Computed values

Within rev-vdW-DF2, the band of the Si-O stretch of O bonded to Hf and Si (mixed with the Hf-O stretch of O bonded to Hf and Si; one mode per cell) at the reacting site before the step O-HfCl3* + H2O2 → O-HfCl2(OOH)* + HCl (earlier: HfCl4 binds at O-H and loses Cl as HCl) on α-cristobalite SiO2(101) with 4.9 single silanols per nm² (1.6 nm² cell) (remark: not checked against measurements) is found to have an infrared intensity (per cell, field normal to the surface) of 340 km/mol.